Calculated properties

According to LDA on rescaled PBEsol geometries, the W impurity on the (111) surface of rhodium (Rh) (Fm-3m, No. 225) (W_ad bound to the close-packed B-step with a triangular microfacet, one adatom per 8.0 Å step length, non-reconstructed (332) vicinal slab, 12.3 Å terraces) has a μ(W) of 0.0 μ_B.